## Hf3Fe4In [R-3m]
r2SCAN+rVV10 results
formation enthalpy: 0.0 eV/atom